Computed values

DFT (r2SCAN) predicts that an As vacancy in the interfacial region between Al2O3 and the In-terminated InAs(001) substrate (2.0 Å into the InAs from interface 1, the upper cation-terminated (001) face of InAs against Al2O3, site bonded to 4 In) (remark: one site in one model; a nearby site is lower; a lower state of another sort isn't counted; includes a wider rearrangement of the stack; the defect moves or rebonds away from this site; not converged with the cell's size; a charge may be bound only by the small cell; the same calculation in HSE06 missed its lab check) has a U_eff (q = +1) of 0.98 eV and a U_eff (q = 0) of -0.13 eV.
transition-state theory on r2SCAN+rVV10 predicts that an isolated Ir atom on a single WS2 layer (remark: this method missed its lab check on barriers) has an adatom hop rate per path along the easy diffusion direction at 25 °C of 1.3e-05 s⁻¹, an adatom hop rate per path along the easy diffusion direction at 100 °C of 0.050 s⁻¹, an adatom hop rate per path along the easy diffusion direction at 250 °C of 640 s⁻¹ and an adatom hop rate per path along the easy diffusion direction at 400 °C of 120000 s⁻¹.
DFT (r2SCAN) gives an O atom (bonded to 2 In and 2 Zn; 3.02 Å from the defect) at interstitial H (charge -1; as H on metal; nearest metals Zn at 1.7 Å, In at 1.9 Å, In at 2.8 Å, Zn at 2.8 Å and Zn at 2.9 Å) in amorphous In-Zn oxide (In:Zn = 1:5) (remark: such values missed their lab check; a learned potential made the glass; usually not the lowest form at this charge) a ¹⁷O quadrupolar coupling constant C_Q of 2.13 MHz and an asymmetry η_Q of the quadrupole coupling tensor of 0.78.
DFT (r2SCAN) predicts that GaAlAs2 (P-4m2) with Te on 3.12% of the As sites (6.8×10²⁰ cm⁻³) (ordered alloy, periodic array of neutral dopants, at the undoped r2SCAN lattice, no spin-orbit coupling) (remark: not checked against measurements) has a Fermi-surface band velocity as a fraction of the undoped band's, corrected for folding by the dopant superlattice of 1.01, a Fermi-surface spectral weight of the unfolded band of 98 %, a fraction of the band's weight on tellurium at the Fermi surface of 2.6 % and a projection of the pristine host band onto the atom the dopant replaces, at the Fermi surface of 1.1 %.